Simulation summary

At the rMS-RPBEl level, Ca4PtAg (C2/c, #15) shows a calculated band gap of 0.00 eV.
At the HSE06 level, Ir3CuN (Pm-3m) shows a density of states within about 0.2 eV of the Fermi level of 0.463 states/eV per atom, a shear modulus (Hill average) of 97.69 GPa, a Young's modulus (Hill average) of 263.7 GPa, an elastic constant C11 of 466.7 GPa, an elastic constant C12 of 204.9 GPa and an elastic constant C44 of 80.19 GPa.
At the PET-OMat-S (machine-learned potential) level, Na2SnCl4 (Cmmm, #65) shows a lowest optical phonon at the zone centre (negative if imaginary) of 41.50 cm⁻¹.
At the PBEsol level, MnFe4Co4Ni (P4mm, #99) shows a calculated band gap of 0.00 eV.
According to PBEsol, MnN (I4/mmm, #139) (+2% biaxial strain in the (100) plane) has a volume of 8.7 Å³ per atom.
According to r2SCAN, Li2CrBr4 (C2/m) (+1.6% biaxial strain in the (010) plane, other dimensions held) has a net magnetic moment of 0.00 μB per atom.
According to PBEsol, Ni4In2Sn (R-3m) has a density of 9.050 g/cm³, a mean distance to the nearest neighbour of 2.557 Å, a lattice constant a of 3.027 Å, a lattice constant c of 40.44 Å and a mean distance from the Ni site to its 6 nearest neighbours of 2.577 Å.
According to rev-vdW-DF2, PbSiP2 (P3m1, #156) (-1.5% biaxial strain in the (0001) plane) has a density of states within about 0.2 eV of the Fermi level of 0.086 states/eV per atom, an energy relative to the unstrained cell of 4.845 meV/atom and a mean in-plane stress, positive in tension of -1.954 GPa.
At the PBEsol+SOC level, Nb2Fe3Co (P63/mmc, #194) shows a calculated band gap of 0.00 eV.
At the r2SCAN level, BaRhTeO6 (P312, #149) shows a volume of 15.3 Å³ per atom.
At the Hartree-Fock level, EuCuSF (P4/nmm, #129) shows a calculated band gap of 10.07 eV.
At the HSE06+D3 level, CSe2 (Pbcn, #60) shows a calculated band gap of 3.12 eV.
At the r2SCAN level, BaSrCa2P2O (I4mm, #107) shows a bulk modulus of 56 GPa.
According to r2SCAN, Pt3Ni4Ge4 (P3m1) (+1.6% uniaxial strain along [0001]) has a density of states within about 0.4 eV of the Fermi level of 0.410 states/eV per atom, an energy relative to the unstrained cell of 1.024 meV/atom and a uniaxial stress, positive in tension of 1.437 GPa.
According to PBEsol, PbGe3SSe3 (Cm, #8) (-1.5% uniaxial strain along [010]) has a volume of 22.8 Å³ per atom.
According to PET-MAD-S 1.6 (machine-learned potential), Ta3MoSi2 (Fmm2, #42) (remark: without LO-TO splitting) has a highest zone-center phonon frequency of 416 cm⁻¹.